First-principles data

β-Si3N4(0001) surface with 6.0 Cl atoms and 6.0 NH groups per nm², etch step (*N)SiCl3 + HCl(g) + H2O(g) → *NH + H2O(g) + SiCl4(g) (HCl breaking the last Si-N back bond, with H2O as the proton's relay; once the site has reacted with 2 HCl), cell area 1.50 nm² by rev-vdW-DF2//r2SCAN+rVV10 (remark: r2SCAN+rVV10 missed its lab check on barriers; includes the strain of a crowded layer) => activation barrier (from the adsorbed state) 1.38 eV, transition-state energy (relative to the separated reactants) 0.77 eV, reverse barrier (from the adsorbed products) 2.58 eV, overall barrier (largest rise from any state to a later one, desorption included) 1.38 eV